First-principles data

Crystal	Symmetry	Case	Functional	Remark	Result
CsF$_{5}$Pb$_{2}$	No. 139	oxygen atom occupying a fluorine lattice site ($\mathrm{O_{F}}$) (4-fold site), 1 in 20	r2SCAN+rVV10	doubtful: the moment doesn't fit the electron count, so bands are partly filled on this k-mesh	total spin magnetic moment of the cell 0.778 Bohr magnetons; maximum local spin moment 0.375 Bohr magnetons
Cd$_{2}$MgO$_{4}$Zn	No. 47	-	GGA-PBEsol	-	density of states within about 0.4 eV of the Fermi energy 0.115 states/eV per atom; frequency of the highest optical mode at Γ in the computed cell 517.9 cm-1